Calculated properties

At the PET-OMAD-S+D3(BJ) (machine-learned potential) level, Hg$_2$Zn$_4$SeTe$_5$ in P3m1 shows a stiffness matrix element C44 of 15.53 GPa, a Hill-averaged Poisson ratio of 0.344, a v$_L$ (polycrystal) of 3.332 km/s, a transverse acoustic velocity v$_T$ in polycrystalline form of 1.625 km/s and a Debye temperature (elastic) of 178.8 K.

According to EAM (force field), TaW6Al in R-3m has a stiffness matrix element C44 of 104.4 GPa, a Hill-averaged Poisson ratio of 0.304, a v$_L$ (polycrystal) of 4.880 km/s, a transverse acoustic velocity v$_T$ in polycrystalline form of 2.591 km/s and a Debye temperature (elastic) of 338.8 K.

According to WC, Y2PdAg in Fm-3m has a stiffness matrix element C44 of 33.61 GPa, a Hill-averaged Poisson ratio of 0.346, a v$_L$ (polycrystal) of 4.194 km/s, a transverse acoustic velocity v$_T$ in polycrystalline form of 2.036 km/s and a Debye temperature (elastic) of 243.8 K.

According to CHGNet 0.3.0 (machine-learned potential), manganese hexafluorozirconate in R$\bar{3}$ has a stiffness matrix element C44 of 12.88 GPa, a Hill-averaged Poisson ratio of -0.030, a v$_L$ (polycrystal) of 2.692 km/s, a transverse acoustic velocity v$_T$ in polycrystalline form of 1.931 km/s and a Debye temperature (elastic) of 237.0 K.

At the EAM (force field) level, the Fe-Pd compound FePd$_5$ in P4/mmm shows a stiffness matrix element C44 of 76.69 GPa, a Hill-averaged Poisson ratio of 0.373, a v$_L$ (polycrystal) of 4.764 km/s, a transverse acoustic velocity v$_T$ in polycrystalline form of 2.144 km/s and a Debye temperature (elastic) of 297.0 K.

At the PBEsol level, the silver cobalt aluminum telluride AgCo$_2$AlTe$_4$ in I$\bar{4}$2m (remark: not the ground state; doubtful: the cell is unstable against strain in DFT) shows a stiffness matrix element C44 of 10.57 GPa and a Hill-averaged Poisson ratio of 0.436.

According to PET-OMat-S (machine-learned potential), the Sc-Cr-Cu compound Sc$_2$CrCu$_9$ in P4/mmm has a stiffness matrix element C44 of 40.24 GPa, a Hill-averaged Poisson ratio of 0.380, a v$_L$ (polycrystal) of 4.369 km/s, a transverse acoustic velocity v$_T$ in polycrystalline form of 1.922 km/s and a Debye temperature (elastic) of 268.5 K.

At the Stillinger-Weber (force field) level, Hg2Cd3Te5 in R3m shows a stiffness matrix element C44 of 15.91 GPa, a Hill-averaged Poisson ratio of 0.318, a v$_L$ (polycrystal) of 3.127 km/s, a transverse acoustic velocity v$_T$ in polycrystalline form of 1.615 km/s and a Debye temperature (elastic) of 166.4 K.

According to PET-OMAD-S (machine-learned potential), the Ca-Au-Ag-Al compound Ca$_3$Au$_2$AgAl$_3$ in P$\bar{6}$2m has a stiffness matrix element C44 of 36.81 GPa, a Hill-averaged Poisson ratio of 0.305, a v$_L$ (polycrystal) of 4.113 km/s, a transverse acoustic velocity v$_T$ in polycrystalline form of 2.177 km/s and a Debye temperature (elastic) of 262.9 K.

According to SevenNet-l3i5 (machine-learned potential), KInSe2 in R-3m has a stiffness matrix element C44 of 14.70 GPa, a Hill-averaged Poisson ratio of 0.302, a v$_L$ (polycrystal) of 3.419 km/s, a transverse acoustic velocity v$_T$ in polycrystalline form of 1.820 km/s and a Debye temperature (elastic) of 199.0 K.

At the SevenNet-l3i5 (machine-learned potential) level, the Ta-Cu-Al compound Ta$_5$CuAl$_4$ in P4/mmm shows a stiffness matrix element C44 of 50.01 GPa, a Hill-averaged Poisson ratio of 0.402, a v$_L$ (polycrystal) of 4.432 km/s, a transverse acoustic velocity v$_T$ in polycrystalline form of 1.795 km/s and a Debye temperature (elastic) of 238.0 K.

At the PBEsol level, the Zr-Ru-Co-Mg compound ZrRuCoMg in F$\bar{4}$3m shows a stiffness matrix element C44 of 71.11 GPa, a Hill-averaged Poisson ratio of 0.303, a v$_L$ (polycrystal) of 5.692 km/s, a transverse acoustic velocity v$_T$ in polycrystalline form of 3.027 km/s and a Debye temperature (elastic) of 408.5 K.

According to PET-OMAD-S (machine-learned potential), the Mo-W compound Mo$_4$W$_5$ in P$\bar{3}$m1 (on the lattice of Ta4W5) has a stiffness matrix element C44 of 98.08 GPa, a Hill-averaged Poisson ratio of 0.322, a v$_L$ (polycrystal) of 4.883 km/s, a transverse acoustic velocity v$_T$ in polycrystalline form of 2.501 km/s and a Debye temperature (elastic) of 327.9 K.

At the PBEsol level, the Ti-Co-Cu compound TiCo$_4$Cu in F$\bar{4}$3m shows a stiffness matrix element C44 of 95.25 GPa, a maximum atom-resolved spin moment of 1.125 μB, a Hill-averaged Poisson ratio of 0.308, a v$_L$ (polycrystal) of 6.005 km/s, a transverse acoustic velocity v$_T$ in polycrystalline form of 3.164 km/s and a Debye temperature (elastic) of 467.1 K.

According to PET-OMat-S (machine-learned potential), the Fe-Ga-Pb compound Fe$_5$GaPb$_2$ in I4/mmm has a stiffness matrix element C44 of 41.11 GPa, a Hill-averaged Poisson ratio of 0.326, a v$_L$ (polycrystal) of 3.443 km/s, a transverse acoustic velocity v$_T$ in polycrystalline form of 1.752 km/s and a Debye temperature (elastic) of 234.0 K.

At the MEAM (force field) level, the Mn-Co compound MnCo$_7$ in P$\bar{6}$m2 shows a stiffness matrix element C44 of 67.30 GPa, a Hill-averaged Poisson ratio of 0.322, a v$_L$ (polycrystal) of 5.824 km/s, a transverse acoustic velocity v$_T$ in polycrystalline form of 2.984 km/s and a Debye temperature (elastic) of 446.1 K.